[rev-vdW-DF2] Hf-substituted ScSi(010) (Sc-terminated, one Sc → Hf, site depth 2.6 Å), axis convention c < a < b: h_Hf above the clean-surface top atomic plane = -2.61 Å, Hf offset from the lattice site = 0.02 Å, closest hafnium–silicon contact distance = 2.74 Å, closest hafnium–scandium contact distance = 3.18 Å, atoms-in-molecules (AIM) charge of hafnium = 1.12 e, largest atomic displacement in the host lattice = 0.03 Å